Computed values

Calculations on Au on Si's site next to interstitial Li in diamond cubic Si (Fd-3m) (charge -1, spin 1/2, about C1 symmetry, nucleus: Si with 4 Si at 2.36 to 2.37 Å, 5.85 Å from the atom with the most spin) with HSE06 (remark: the isotropic part lacks core polarization) yield an isotropic ²⁹Si hyperfine coupling a of -24.4 MHz and an axial ²⁹Si hyperfine coupling b (A∥ = a + 2b) of -3.84 MHz.

Calculations on interstitial Rh in 4H-SiC (P63mc) (4H polytype, charge +1, spin 1, about C3v symmetry, nucleus: Si with 4 C at 1.85 to 1.88 Å, 4.0 Å from the atom with the most spin, mean of 3 alike) with r2SCAN on HSE06 geometries (remark: the ground state is unsure; the isotropic part lacks core polarization) yield an isotropic ²⁹Si hyperfine coupling a of -31.5 MHz and an axial ²⁹Si hyperfine coupling b (A∥ = a + 2b) of -3.53 MHz.